1. ordered Al0.5In0.5P0.5Sb0.5 [#8]: mBJ conduction-band effective mass 0.13 m0
2. magnesium diiodide, Br(I) center in a sheet, on 1 of 24 sublattice sites: PBE ionization potential 6.47 eV
3. AlBN2 [#156], (11-20) face, d_slab = 8.6 Å: LAK electron affinity (EA) 2.27 eV
4. ordered Sn0.5Ge0.5O2 [#65]: HSE06@PBE calculated band gap 2.76 eV